{"formula": "monoclinic rubidium lithium zinc oxide (RbLiZn3O4)", "sg": "#8", "xc": "HSE06", "bulk modulus calculated with the HSE06 hybrid functional [GPa]": 90.3, "G_HSE06 [GPa]": 44, "HSE06 Young's modulus [GPa]": 115}
{"formula": "rhombohedral B2InO6Sc", "sg": "#148", "xc": "HSE06", "bulk modulus calculated with the HSE06 hybrid functional [GPa]": 174.3, "G_HSE06 [GPa]": 83, "HSE06 Young's modulus [GPa]": 215}
{"formula": "orthorhombic Al2SeTe2", "sg": "#44", "xc": "HSE06", "bulk modulus calculated with the HSE06 hybrid functional [GPa]": 24, "G_HSE06 [GPa]": 16, "HSE06 Young's modulus [GPa]": 40}
{"formula": "rhombohedral strontium cerium nitride (SrCeN2)", "sg": "#166", "xc": "HSE06", "bulk modulus calculated with the HSE06 hybrid functional [GPa]": 132, "G_HSE06 [GPa]": 67, "HSE06 Young's modulus [GPa]": 172}
{"formula": "cubic lithium scandium selenide (LiScSe2)", "sg": "#227", "xc": "HSE06", "bulk modulus calculated with the HSE06 hybrid functional [GPa]": 51, "G_HSE06 [GPa]": 34, "HSE06 Young's modulus [GPa]": 84}
{"formula": "tetragonal calcium ruthenium arsenide (CaRu2As2)", "sg": "#139", "xc": "HSE06", "bulk modulus calculated with the HSE06 hybrid functional [GPa]": 112.6, "G_HSE06 [GPa]": 70, "HSE06 Young's modulus [GPa]": 174}
{"formula": "triclinic As3NaO9Sr", "sg": "#2", "xc": "HSE06", "bulk modulus calculated with the HSE06 hybrid functional [GPa]": 40, "G_HSE06 [GPa]": 22, "HSE06 Young's modulus [GPa]": 56}
{"formula": "Rb2CrF5", "sg": "Pnma", "xc": "HSE06", "bulk modulus calculated with the HSE06 hybrid functional [GPa]": 33, "G_HSE06 [GPa]": 19, "HSE06 Young's modulus [GPa]": 48}